First-principles data

According to r²SCAN + spin-orbit coupling, rhombohedral PdBi2CaO6 (space group R3) (remark: The undoped crystal's own electrons and holes change the coefficient by 10 μV/K or more up to 10¹⁸ per cm³ at 900 K, and the second set's often at heavier doping and lower temperature too. Those values hang on the gap, and on giving electrons and holes the same relaxation time. r2SCAN usually makes a gap too narrow. HSE06 gives these bands a gap of 2.23 eV) has an intrinsic carrier conc. (T = 600 K) of 1.1e+15 per cm³ and an intrinsic carrier conc. (T = 900 K) of 1.8e+17 per cm³.
According to r²SCAN, monoclinic HfMg2O4 (space group C2/m) has a specific heat capacity at constant volume cV (T = 298 K) of 0.445 J/g·K.